Computed values

near-interface Si_Hf in an a-HfO2/a-In3GaZn2O8 stack, a-In3GaZn2O8 side, 0.2 Å from interface 1, site with 6 O nearest neighbors by TASK (remark: one site in one model; shallow levels aren't counted; includes a wider rearrangement of the stack) → equilibrium charge state for E_F = E_VBM of a-In3GaZn2O8 2 e, q(E_F = E_CBM), a-In3GaZn2O8 0.00 e